hexagonal BiCu2Sb [#187], (0001) plane strained biaxially by -3%
functional: PBE
remark: doubtful
mean in-plane stress, positive in tension: -3.894 GPa

HfTi3O8 [C222], +4.5% biaxial strain in the (010) plane
functional: PBEsol
mean in-plane stress, positive in tension: 12.67 GPa

orthorhombic Sn4ZnCdO10 [#38], (010) plane strained biaxially by +2%
functional: r2SCAN
mean in-plane stress, positive in tension: 4.709 GPa

cubic WS3 [#221], (111) plane strained biaxially by -2.4%
functional: PBEsol
mean in-plane stress, positive in tension: -2.690 GPa

monoclinic ordered Sn0.5Ge0.5Se2 [#10], (100) plane strained biaxially by +1.5%
functional: PBE+D3(BJ)
mean in-plane stress, positive in tension: 1.459 GPa

stannite-type SnCdCu2Se4, (001) plane strained biaxially by +2%
functional: PBE
remark: doubtful
mean in-plane stress, positive in tension: 1.084 GPa

trigonal Ga2InSc3N6 [#156], -3.6% (0001) biaxial strain, out-of-plane dimension fixed
functional: PBEsol
mean in-plane stress, positive in tension: -22.90 GPa

stannite SnZnCu2Se4, (001) plane strained biaxially by +1.5%
functional: PBE
remark: doubtful
mean in-plane stress, positive in tension: 0.821 GPa